Computed values

- rhombohedral Pb7Sn24BTe32 (R3m, #160): HSEsol average volume per atom 31.9 Å3/atom
- Sc15CoGe32 (Cm): DFT (r2SCAN) maximum on-site magnetic moment 1.62 μ_B, magnetisation μ0M 0.00 T, unsigned degree of spin polarisation at EF 0.00 %, energy of the lowest non-ferromagnetic order relative to the ferromagnetic state -12 meV per magnetic atom
- monoclinic Li3Zn2SbO6 (C2/m, #12): hybrid DFT (HSE06) total magnetic moment per atom 0.00 μB/atom
- monoclinic Co36O37 (Cm, #8): r2SCAN+U maximum on-site magnetic moment 2.78 μ_B, magnetisation μ0M 1.46 T
- monoclinic Ni4Pt5 (C2/m, #12): r2SCAN+rVV10 calculated VBM–CBM gap 0.00 eV
- K4BeAs2 (R-3m), (10-11) surface: r2SCAN+rVV10 surface energy per unit area 0.28 J m⁻²
- triclinic Ba3(PSe4)(PO4) (P-1, #2): G₀W₀@r2SCAN, before the exciton calculated Eg (G0W0, no excitonic correction) 3.08 eV
- triclinic Hg3Cd8CrTe12 (P1, #1): r2SCAN+rVV10 bulk modulus B0 42 GPa
- foordite tin niobate: DFT (r2SCAN) ρ 5.67 g/cc, energy above the convex hull of competing phases -29 meV atom⁻¹, cohesive energy 6.27 eV/atom
- cubic YScFe4 (F-43m, #216): DFT (r2SCAN) maximum on-site magnetic moment 2.54 μ_B, magnetisation μ0M 0.89 T, unsigned degree of spin polarisation at EF 64 %, energy of the lowest non-ferromagnetic order relative to the ferromagnetic state 108 meV per magnetic atom
- rhombohedral Zr6CO (R32, #155): DFT (r2SCAN) ρ 6.42 g/cc, energy above the convex hull of competing phases 51 meV atom⁻¹, cohesive energy 6.56 eV/atom, total DOS at the Fermi energy 0.87 per eV per atom
- cubic Ag3TaS4 (P-43m, #215): hybrid DFT (HSE06) calculated VBM–CBM gap 2.75 eV
- rhombohedral Mo3S4 (R-3, #148): DFT (r2SCAN) ρ 5.11 g/cc, energy above the convex hull of competing phases 51 meV atom⁻¹, cohesive energy 4.87 eV/atom, total DOS at the Fermi energy 0.57 per eV per atom [measured: density = 5.2 g/cm³ (X-ray density from lattice parameters)]
- Cu2Au3 (I4/mmm), (001) surface: RPA, on RPBE's structures ΔE_ads of CO at the RPA level -0.07 eV
- orthorhombic Mg2GeO4 (magnesium orthogermanate) (Pnma, #62): DFT (r2SCAN) bulk modulus B0 123 GPa [measured: bulk modulus = 120 GPa (olivine, single crystal, 298 K, adiabatic)]
- Sr3Ag2 (R-3), (0001) surface: DFT (r2SCAN) surface energy per unit area 0.49 J m⁻²
- tetragonal NiTaO4 (I4_1md, #109), (100) face: DFT (r2SCAN) r²SCAN adsorption energy E_ads of molecularly adsorbed H2 -0.17 eV
- cubic Mg2AuGa (Fm-3m, #225): DFT (r2SCAN) ΔHf -0.36 eV/atom
- L12 ScIr3 (Pm-3m): r2SCAN+rVV10 bulk modulus B0 274 GPa
- hexagonal Ca5V3O13 (P6_3/m, #176), (10-11) face: the study of adsorption in HSE06+D4 (starting from r2SCAN's structures) energy of adsorption of OH from the D4-corrected HSE06 hybrid functional 0.27 eV
- tetragonal Fe7Co4Ga (P4/mmm, #123): DFT (r2SCAN) modulus of elasticity in shear 101 GPa, Young's modulus E 257 GPa
- trigonal Ce2O2Se (cerium oxyselenide) (P-3m1, #164): DFT (r2SCAN) average volume per atom 20.0 Å3/atom
- monoclinic gallium oxide: r2SCAN+rVV10 ρ 5.98 g/cc, energy above the convex hull of competing phases -358 meV atom⁻¹, cohesive energy 5.07 eV/atom [measured: density = 5.88 g/cm³ (beta), cohesive energy = 4.94 eV per atom (heats of formation)]
- ε-FeSi-type nickel monosilicide, dilute limit of Ge doping: DFT (r2SCAN) enthalpy of solution of Ge 0.57 eV, enthalpy of solution of Ge at saturation 0.57 eV, lattice volume change per dissolved germanium atom 3.2 Å^3